[PET-MAD-S 1.6 (machine-learned potential)] PbMg₂Cl₆ [P3̄1m]: compression modulus = 39 GPa
[r2SCAN+SOC] TiFeSb [P63mc] (remark: doubtful): density of states N(E) averaged over approximately EF ± 0.2 eV = 0.545 states/eV per atom, maximum atom-resolved spin moment = 1.899 Bohr magnetons, maximum on-site orbital magnetic moment (absolute value) = 0.042 Bohr magnetons
[r2SCAN+D3(BJ)-ATM] C₆H₃F₃ [C2/c], at 3 GPa (remark: doubtful): orientationally averaged effective hole mass (harmonic average) = 5.512 m0
[vdW-DF2] ZnHg₂BeTe₄ [R3m]: elastic modulus C44 = 11.55 GPa, VRH Poisson's ratio = 0.336, longitudinal sound velocity vl (polycrystalline) = 2.821 km/s, transverse elastic wave velocity in the polycrystal = 1.402 km/s, elastic Debye temperature θD = 144.1 K
[HSE06] AlGaIn₅N₇ [R3m], -1.5% uniaxial strain along [0001]: calculated direct band gap = 1.802 eV
[r2SCAN] Cu₂AgAlNi₁₂ [P1̄]: magnetic moment = 0.42 Bohr magnetons per atom
[PET-OMat-S (machine-learned potential)] Ag₃RuMg₄ [P4/mmm]: elastic modulus C44 = 47.48 GPa, VRH Poisson's ratio = 0.312
[TM] BaSiO3 [R-3m], +1.5% biaxial strain in the (0001) plane, other dimensions held: calculated direct band gap = 3.635 eV
[r2SCAN+rVV10] Ge2H12B2N2 [P21/c]: V/N = 9.4 A^3/atom
[rev-vdW-DF2] MnNiCl6 [P-31m]: calculated band gap = 0.55 eV
[r2SCAN] Bi₄Pt₄Zr₂Hf [Aem2] (remark: doubtful): conduction-band effective mass = 0.24 m0
[PBEsol] Sc₄C [Cmce]: enthalpy of formation = -0.21 eV per atom